First-principles data

[r2SCAN on r2SCAN+rVV10 geometries] α-cristobalite SiO2(101) surface with 4.9 single silanol groups per nm², C atom (in C12H15HfO; bonded to H, 2 C and Hf; one of 8 alike) of the adsorbed product of the step O-Hf(MeCp)2(OMe)* + H2O + H2O → O-Hf(MeCp)2(OH)* + MeOH + H2O (earlier: Hf(MeCp)2Me(OMe) binds at O-H and loses Me as CH4), surface coverage 0.61 nm⁻² (remark: the product may have lower forms): ground-state q_Bader(C) = -0.21 e, Bader charge of C with the core hole (hole charge included) = -1.29 e, gain in QTAIM electron population of the adsorbate due to the core hole (exaggerates the charge transfer) = 0.10, full span of initial-state C 1s XPS shifts within the set of like atoms (highest − lowest) = 0.42 eV
[r2SCAN on r2SCAN+rVV10 geometries] bare Ru(0001), C atom (bonded to H, 2 C and Hf, and to Ru of the surface) of intact adsorbed HfCp2Cl2, coverage 0.99 per nm² (remark: at best metastable, as a reacted form is lower): ground-state q_Bader(C) = -0.37 e, Bader charge of C with the core hole (hole charge included) = -1.29 e, gain in QTAIM electron population of the adsorbate due to the core hole (exaggerates the charge transfer) = 0.68